{"compound": "Ge(100)-(2×1) surface with every surface dimer terminated by one Cl per atom", "system": "etch step (*Ge)GeCl3 + Br(g) → *Ge• + GeBrCl3(g) (Br• breaking the last Ge-Ge back bond; once the site has reacted with 2 Cl2), cell area 1.28 nm²", "method": "transition-state theory on HSE06-D3(BJ)//r2SCAN+rVV10", "remark": "this method missed its lab check on barriers; includes the strain of a crowded layer; semilocal DFT tends to lower or remove radicals' barriers", "log10 of the kinetic constant in s⁻¹ for the adsorbed molecule passing over the barrier at 25 °C": 3.0, "log10 of the kinetic constant in s⁻¹ for the adsorbed molecule passing over the barrier at 250 °C": 7.1, "log10 of the kinetic constant in s⁻¹ for the adsorbed molecule passing over the barrier at 600 °C": 9.2}
{"compound": "second transition state in the aqueous cleavage of the Si-O bond of Si(OH)-O at a corner of the cube Si8O12, whose other corners bear H (a cluster model of SiO2) by water (helped by H3PO4)", "system": "3 further explicit waters, etchant at 1 mol/L, associative path; at this point: Si-O breaks and H transfer", "method": "ωB97M-V/SMD//B3LYP-D4", "Wiberg bond order (WBO) of the silicon–oxygen bond to the leaving group": 0.31, "charge of the central Si in Knizia's intrinsic atomic orbital scheme [e]": 1.89, "net atomic charge of the leaving O from IAO population analysis [e]": -0.93}
{"compound": "the gas-phase insertion YCl3 + SiF2 → Y(SiClF2)Cl2", "method": "ωB97X-D3(BJ)", "remark": "the bond is only partly broken in the product", "d(Y–Cl) of the broken bond in the product [Å]": 2.60, "MBO of the broken Y–Cl bond in the product": 0.57, "r(Y–Si) for the bond formed in the product [Å]": 2.81, "product Mayer bond order for the newly created Y–Si bond": 0.67, "r(Si–Cl) for the bond formed in the product [Å]": 2.36, "product Mayer bond order for the newly created Si–Cl bond": 0.62}
{"compound": "Si–O bond cleavage in the silicon oxynitride cluster model Si(NH₂)(OH)₂-OSiH₃ by H₃PO₄ together with H₃O⁺ in aqueous solution", "system": "3 extra explicit H2O, [preassociated etchant] = 1 M, associative mechanism", "method": "r2SCAN-D4/SMD//B3LYP-D4", "remark": "this method missed its lab check", "relative Gibbs energy of intermediate 3 (adduct, 25 °C, separated reactants = 0) [kJ/mol]": -6.0, "ΔG‡ of TS4 measured from the separated reactants at 25 °C (Si–O scission and H transfer) [kJ/mol]": 22.9, "free energy of the adduct INT4 relative to the isolated reactants at 25 °C [kJ/mol]": -35.4, "ΔG(TS5) vs. separated reactants (H transfer, 25 °C) [kJ/mol]": -5.4, "relative Gibbs energy of intermediate 5 (adduct, 25 °C, separated reactants = 0) [kJ/mol]": 5.8, "Gibbs free energy of TS6 (Si-O bond cleavage) relative to the separated reactants at 25 °C [kJ/mol]": 9.8}
{"compound": "bare amorphous InGaZnO4", "system": "one impact of a neutral 25 eV Cl atom, incident along the normal, on a line that passes 0.86 Å from O 2.0 Å below the top and 1.02 Å from Zn 2.0 Å below the top, slab at 0 K", "method": "DFT (r2SCAN)", "remark": "not checked against measurements; one trajectory, not a mean; a learned potential made the glass", "ΔE_lasting = E(relaxed slab with Cl) + E(whatever left it, at rest) − E(untouched slab) − E(free Cl) [eV]": 2.72}
{"compound": "reaction Al(C2H5)(hfac)* → Al(C2H5)* + hfac* on Al/Cu-terminated θ-CuAl2(101)", "system": "hfac: hexafluoroacetylacetonate", "method": "optB88-vdW//rev-vdW-DF2", "remark": "the same calculation in rev-vdW-DF2 missed its lab check; the surface itself rearranges", "forward activation barrier from the adsorbed reactant [eV]": 1.44}
{"compound": "the reaction Ti(N(CH3)2)2(NH3)Cl2* → Ti(N(CH3)2)2(NH3)Cl* + Cl* on N/Ti-terminated TiN(100)", "method": "r2SCAN+rVV10//rev-vdW-DF2", "remark": "this method puts whole depositions too far uphill", "reaction energy at infinite separation of the adsorbed species [eV]": 0.88}
{"compound": "NbN (niobium mononitride)", "space_group": "Fm-3m, no. 225", "system": "uniaxial tension along [111] superimposed on a constant hydrostatic pressure of 8 GPa, other stress components relaxed, stress and strain relative to the hydrostatic state", "method": "DFT (r2SCAN)", "remark": "in r2SCAN the structure is unstable, or nearly so, even before it's strained", "tensile stress (true) at 11.2% extension [GPa]": 19.6, "tensile stress (true) at 12.5% extension [GPa]": 20.9, "tensile stress (true) at 15% extension [GPa]": 26.4, "tensile stress (true) at 17.5% extension [GPa]": 33.9, "tensile stress (true) at 20% extension [GPa]": 42.3, "tensile stress (true) at 22.5% extension [GPa]": 51.2}
{"compound": "SiHCl₃ on Ni/Si-terminated NiSi(111) + 0.6 iPr-dad/nm² precoverage", "system": "1.54 nm² cell, iPr-dad: 1,4-diisopropyl-1,4-diazabutadiene", "method": "r2SCAN+rVV10//rev-vdW-DF2", "remark": "the same calculation in rev-vdW-DF2 missed its lab check on clean surfaces", "Ead (negative = bound) [eV]": -0.51}
{"compound": "B4 zinc(II) oxide", "system": "V_Zn-N_O pair, net spin moment: 1 μB for charge 0, 2 μB for charge -1, metastable defect configuration for charge 0", "method": "DD-r2SCAN + one-dimensional multiphonon theory with HSE06 coupling", "remark": "one charge is never the lowest (negative U); may be a broken-symmetry spin state; the carrier's state changes on the way, so the curve is extrapolated; the carrier changes its orbital on the way; from an extrapolated curve; such values missed their lab check badly, and real capture can be far faster", "direct NMP electron capture cross section, 300 K, charge state 0 [cm²]": 6.3e-20}
{"compound": "oxidation of the Si-Si linkage in SiH(SiH₃)₂-SiH₃ (a molecular model of silicon) in aqueous media with H₂O₂ as the oxidant", "system": "2 additional explicit water molecules, 1 M etchant, stepwise oxidation", "method": "ωB97M-V/SMD//B3LYP-D4", "remark": "this method missed its lab check", "gas-phase electronic term ΔE‡_gas of the Gibbs energy of activation at 25 °C [kJ/mol]": 121.9, "continuum solvation term of the activation Gibbs energy ΔG‡ at 25 °C [kJ/mol]": -40.3, "ZPE correction to the activation free energy at 25 °C [kJ/mol]": -4.1, "thermal enthalpy contribution to the Gibbs free energy of activation at 25 °C [kJ/mol]": -1.7, "entropy correction (-TΔS) to the Gibbs activation energy at 25 °C [kJ/mol]": 53.6}
{"compound": "zircon-type hafnium orthosilicate", "system": "point defect Ti_Hf, charge -2, spin 1, about Cs symmetry, nucleus: Si with 4 O at 1.60 to 1.64 Å, 3.66 Å from the atom with the most spin, mean of 2 alike", "method": "hybrid DFT (HSE06)", "remark": "the isotropic part lacks core polarization", "weakest principal silicon-29 hyperfine coupling [MHz]": -1.36, "²⁹Si A-tensor principal component of second-largest magnitude [MHz]": -1.94, "largest-magnitude principal component of A(²⁹Si) [MHz]": -2.41}
{"compound": "(Zn, Hf)-codoped w-Al₀.₇₅Sc₀.₂₅N with Zn on 8.33% and Hf on 8.33% of cation sites", "system": "no applied stress, one quasirandom Al₂₈Sc₁₂Hf₄Zn₄N₄₈ supercell, single-domain homogeneous reversal by way of the h-BN-type structure", "method": "r2SCAN+rVV10", "mean displacement of the anion sublattice relative to the cation sublattice [Å]": 1.050, "path-averaged Z* per anion [e]": -3.02}
{"compound": "(-111)-oriented monoclinic ZrO₂ after surface hydroxylation (4.5 × 10¹⁴ OH/cm² in bridging sites)", "system": "C atom (bonded to 3 H and Si; one of 3 alike) of intact adsorbed SiHMe3, surface coverage 0.75 nm⁻²", "method": "HSE06 ΔSCF on r2SCAN+rVV10 geometries", "remark": "its lab check passed, but had no case like this", "C 1s core-level binding energy (CLBE, from the surface's pre-adsorption vacuum level, aligned to one measured peak) [eV]": 289.39}
{"compound": "Ru(0001) + 1/4 ML O (hcp hollows, 2×2)", "system": "band of the antisymmetric Ru-C stretch of CH bonded to two C and Ru (mixed with the skeletal bend at CH bonded to two C and Ru; 2 modes per cell) at the reacting site after the step RuCp2 → Ru(C5H5)* + C5H5*, simulation cell of 1.0 nm²", "method": "DFT (PBEsol)", "remark": "such values missed their lab check in r2SCAN+rVV10; the product may have lower forms", "intensity-weighted mean harmonic frequency [1/cm]": 387}
{"compound": "amorphous SiCN:H with a hydrogen content of 21 at.% (simulation cell Si₄₆N₃₂C₂₆H₂₈)", "system": "one HCl molecule, at one cell's bottleneck, in a ring of 10 Si, 6 C and 4 N atoms, centred 1.77 Å from the nearest atom of the undisturbed glass, closest contact H to H 1.42 Å", "method": "transition-state theory on r2SCAN+rVV10", "remark": "not checked against measurements; the glass is a bond-switching model; may hold only below about 10^2 Pa; for the intact gas, which may also react with the glass; uncertain by an order of magnitude or more; a real film may be far more permeable", "common logarithm of that cell's permeation coefficient in mol/(m s Pa) for a dilute gas at 25 °C": -30.0}
{"compound": "bare Pd(111) surface", "system": "surface Pd atom (bonded to H and 9 Pd, and to Ge of the adsorbate; 0.1 Å above the adsorbate-free surface's top heavy atom; one of 3 alike) beside reacted GeH4 (split into GeH (on Pd) and 3 × H (on Pd)), surface coverage 0.95 nm⁻²", "method": "r2SCAN ΔSCF on r2SCAN+rVV10 geometries", "remark": "its lab check passed, but had no case like this; other products may be lower", "Pd 3d5/2 binding energy (referenced to the Fermi level, calibrated to one measured line) [eV]": 335.96, "Pd 3d5/2 relative binding energy (substrate line set to zero) [eV]": 0.87, "initial-state part of BE(Pd 3d5/2) − BE(substrate Pd 3d5/2) [eV]": 0.37, "Pd 3d5/2 core-level shift from the substrate line (final-state part only) [eV]": 0.50}
{"compound": "the reaction AlH(CH3)2I* + Cu* → AlH(CH3)I* + Cu(CH3)* on Al/Cu-terminated η2-CuAl(001) (axes b < c < a)", "method": "harmonic transition-state theory on r2SCAN+rVV10//rev-vdW-DF2", "remark": "the same calculation in rev-vdW-DF2 missed its lab check on barriers", "log10(kf/s⁻¹) at 200 °C, per site at unit coverages": 8.4, "log10(kf/s⁻¹) at 300 °C, per site at unit coverages": 9.0, "log10(kf/s⁻¹) at 400 °C, per site at unit coverages": 9.5, "log10 of the backward rate constant in site⁻¹ s⁻¹ at 300 °C and unit coverages": 3.0}
{"compound": "amorphous indium gallium zinc oxide with an atomic ratio of In:Ga:Zn = 1:3:6", "system": "O atom (bonded to 2 In and 2 Zn at 2.00 to 2.32 Å), defect-free, melt-quenched sample 6", "method": "DFT (r2SCAN)", "remark": "such values missed their lab check; a learned potential made the glass", "C_Q (e²qQ/h) of ¹⁷O [MHz]": -2.83, "quadrupole asymmetry parameter η": 0.81}
{"compound": "Re (rhenium)", "space_group": "P6₃/mmc, no. 194", "system": "free-standing 0.56 nm diameter [10-10] nanowire, 8 atoms/cell", "method": "DFT (r2SCAN)", "Fermi-level DOS per atom [states/(eV atom)]": 1.12}
{"compound": "antiferrodistortive STO", "system": "point defect Ru_Ti, M_tot = 2 μ_B at q = +2, M_tot = 3 μ_B at q = +1", "method": "DD-r2SCAN", "remark": "a lower electronic state was found; the carrier changes its orbital on the way; depends on the cell's size; may include a distortion of the host itself; from an extrapolated curve; such barriers missed their lab check, and real ones can be far lower", "ΔEb for hole capture, q = +1 (classical, from potential energy curves along the configuration coordinate) [eV]": 0.03}
{"compound": "amorphous indium gallium zinc oxide with an atomic ratio of In:Ga:Zn = 3:1:1", "system": "O atom (bonded to 2 In and 2 Zn; 3.20 Å from the defect) at interstitial H (charge -1; as a hydroxyl; nearest metals Zn at 2.5 Å, In at 2.6 Å, In at 2.6 Å, Ga at 2.6 Å and In at 2.9 Å)", "method": "DFT (r2SCAN)", "remark": "not checked against measurements; a learned potential made the glass; metals trap two of the electrons, and in HSE06 such forms are almost never as stable as charge +1; includes a lasting rearrangement of the glass; without the cell's charged background, about 0.2 eV higher per unit of positive charge; with the core hole its sign may differ", "ΔEB(O 1s, initial state) with respect to the pristine-film O average [eV]": 0.17, "initial-state contribution to the O 1s binding energy shift, referenced to the same atom with no defect present [eV]": 0.11}
{"compound": "amorphous Ga-Zn oxide (Ga:Zn = 5:1)", "system": "Ga atom (bonded to 5 O at 1.85 to 2.05 Å), defect-free, quenched sample 6", "method": "DFT (r2SCAN)", "remark": "such values missed their lab check; a learned potential made the glass", "quadrupole interaction constant C_Q of the ⁷¹Ga nucleus [MHz]": -14.6, "quadrupole asymmetry parameter η": 0.61}
{"compound": "amorphous In-Ga-Zn oxide (In:Ga:Zn = 1:4:1)", "system": "Ga atom (neighbours O at 1.81, 1.87, 1.93, 2.03 and 2.05 Å; nearest metal Ga at 2.88 Å; 2.51 Å from the defect) at interstitial H (charge +1; as a hydroxyl; nearest metals Ga at 2.5 Å, Ga at 2.5 Å, Ga at 2.8 Å, Ga at 2.8 Å and In at 3.0 Å)", "method": "r2SCAN ΔSCF", "remark": "not checked against measurements; a learned potential made the glass; without the cell's charged background, about 0.2 eV higher per unit of positive charge", "gallium 2p core-level binding energy minus its mean value in the film without defects [eV]": -0.20}
{"compound": "reaction Ir(EtCp)(chd)* → Ir(cyclo[CH2CHCHCHCHCH])(EtCp)* + H* on Ir(211) precovered with 7.7 O per nm²", "system": "1.82 nm² cell, chd: 1,3-cyclohexadiene", "method": "harmonic transition-state theory on r2SCAN+rVV10//rev-vdW-DF2", "remark": "the same calculation in rev-vdW-DF2 missed its lab check on clean surfaces' barriers; an adsorbate's ring lies on the surface, and has nearly left its metal; a lower path may have been missed; may be too fast, as any rise to the separated fragments isn't counted", "log10 kf(200 °C) in s⁻¹": 12.3, "log10 kf(300 °C) in s⁻¹": 12.4, "log10 kf(400 °C) in s⁻¹": 12.5}
{"compound": "reaction of the F⁻ anion with SiF₃–OSiH₃ (model compound for SiO₂) that cleaves the Si–O linkage in water", "system": "1 explicit waters beyond the reactants, c(etchant) = 1 mol/L, associative", "method": "ωB97M-V/SMD//B3LYP-D4", "remark": "this method missed its lab check; with so few waters the separated reactants lie too high, so the etchant seems too reactive", "Gibbs free energy of association of the separated reactants into the reactant complex at 25 °C [kJ/mol]": 25.8, "relative Gibbs energy of intermediate 1 (adduct, 25 °C, separated reactants = 0) [kJ/mol]": -50.4, "Gibbs free energy ΔG at 25 °C of the second transition state, in which the Si–F bond forms and hydrogen is transferred, referenced to infinitely separated reactants [kJ/mol]": 14.5, "second-intermediate free energy referenced to the free reactants (adduct, 25 °C) [kJ/mol]": -62.2, "Gibbs free energy of TS3 (H transfer) relative to the separated reactants at 25 °C [kJ/mol]": -0.5, "relative Gibbs energy of intermediate 3 (adduct, 25 °C, separated reactants = 0) [kJ/mol]": -39.6}
{"compound": "Al(CH₃)₂Cl* scission to Al(CH₃)₂* + Cl* on Al-terminated RuAl (100) precovered by 3.1 C5H5 (Cp) nm⁻²", "system": "A = 1.61 nm²", "method": "optB88-vdW//rev-vdW-DF2", "remark": "the same calculation in rev-vdW-DF2 missed its lab check on clean surfaces' barriers; the barrier may be far too high, as the top wasn't joined to the reactant; any barrier to entering the layer is left out; no saddle, as the path falls straight to the products", "highest energy on the proposed pathway, relative to the vapor-phase reactant [eV]": -0.26}
{"compound": "aqueous [Ge(C₆H₅O₇)]⁻ ion", "system": "distorted trigonal pyramidal, singlet, ligand bound by 1 alcohol O and 2 carboxyl O, protonated at carboxyl O; ligand, in any protonation state: citrate", "method": "B3LYP-D4/C-PCM with no outer waters", "maximum harmonic frequency ω_max [1/cm]": 3156}
{"compound": "SiHI₂ adsorbate on delta-Ni₂Si(100) indexed with b < a < c, Ni termination, precovered with I at 5.7 nm⁻²", "system": "A = 1.05 nm²", "method": "optB88-vdW//rev-vdW-DF2", "remark": "the same calculation in rev-vdW-DF2 missed its lab check on clean surfaces; an adsorbed state may be short-lived", "change in adsorption energy relative to the clean surface (positive = weaker binding) [eV]": 1.24}
{"compound": "a-SiO₂ with 4.1 F atoms/nm²", "system": "etch step (*O)3SiF + HCl(g) → (*O)2SiClF + *OH (HCl breaking the Si-O back bond), central Si with r(Si–F) = 1.56 Å and r(Si–O) = 1.61, 1.62, 1.64 Å before reaction, scissile bond 1.64 Å, A_cell = 1.45 nm²", "method": "r2SCAN+rVV10", "remark": "one patch of a glass that a learned potential made; one site of one small amorphous model; the surface is metastable, as it has a lower form; charges from the smooth valence density", "q_Bader(TS) summed over the atoms from the gas [e]": -0.03, "summed Bader partial charge of the atoms supplied by the gas (after reaction, before product desorption) [e]": -0.07}
{"compound": "La₂O₃ (lanthana)", "space_group": "P-3m1, no. 164", "system": "A-type, tensile loading along [2-1-10], other stresses relaxed", "method": "DFT (r2SCAN)", "remark": "past the first instability in r2SCAN", "volume change at 7.5% tensile strain [%]": 2.2, "volume change at 10% tensile strain [%]": 3.3, "volume change at 12.5% tensile strain [%]": 4.4, "volume change at 15% tensile strain [%]": 5.7, "volume change at 17.5% tensile strain [%]": 7.0, "volume change at 20% tensile strain [%]": 8.3}
{"compound": "β-Ga₂O₃(010) slab with a fluorinated surface holding 11.6 F per nm²", "system": "ligand transfer F* + Al(C2H5)3 → C2H5* + AlF(C2H5)2, which hands C2H5 to a top Ga atom (originally bonded to 3 F and 2 O), cell area 1.37 nm²", "method": "HSE06-D3(BJ)//r2SCAN+rVV10", "remark": "r2SCAN+rVV10 missed its lab check on barriers; a more strongly bound state lies off this path; the saddle may be that of another motion; the surface is metastable, as it has a lower form", "effective barrier including desorption, defined as the largest rise from any state to a later state [eV]": 1.70}